First-principles data

crystal & space group & case & theory & remark & ¹⁷⁷Hf Fermi contact hyperfine interaction [MHz] & ¹⁷⁷Hf dipolar HFC A$_{dip}$ (A∥ = A$_{iso}$ + 2A_dip) [MHz] \\
\hline
monoclinic HfO2 & P21/c & C on O's site next to S on O's site, charge -1, spin 1/2, on the O site with 4 Hf at a mean 2.20 Å and the O site with 3 Hf at a mean 2.08 Å, about C1 symmetry, nucleus: Hf with 5 O at 2.04 to 2.35 Å, 1 C at 2.17 Å and 1 S at 2.54 Å, 2.17 Å from the atom with the most spin & hybrid DFT (HSE06) & this charge is never the stable one; the isotropic part lacks core polarization & -16.6 & 1.62 \\